First-principles data

formula & symmetry & method & nearest neighbours (Ni–Pt) [Å] & nearest neighbours (Pt–Pt) [Å] & nearest neighbours (Pd–Pt) [Å] \\
\hline
Ni3PdPt12 & P4/mmm & r2SCAN meta-GGA & 2.71 & 2.71 & 2.74 \\